First-principles data

Calculations on InAsF6 [R-3, no. 148] with r2SCAN meta-GGA yield an energy of formation of -2.3 eV/atom.